Gd3O(CO3)3(OH) (space group C2) / r²SCAN (remark: the magnetic order is undecided) / largest atomic moment 6.84 μB / magnetisation 0.00 T / lead of parallel spins over the best other order 0.0 meV per magnetic atom
Fe3Co3B2Te (space group P42/mcm) / r²SCAN / largest atomic moment 2.73 μB / magnetisation 1.31 T / size of the spin polarisation at Fermi level 41 % / lead of parallel spins over the best other order 49 meV per magnetic atom